Crystal & Case & Theory & Remark & Highest hydrogen mode frequency, harmonic [cm^-1] & net atomic charge of H from Bader analysis [e] \\
\hline
an O vacancy holding one H in amorphous InGaZnO4 & charge -1, with H bonded to Zn at 1.62 Å, Zn at 1.70 Å, and 2.63 Å from the nearest O & DFT (r2SCAN) & a learned potential made the glass; this method's wavenumbers just missed their lab check & 1758 & -0.44 \\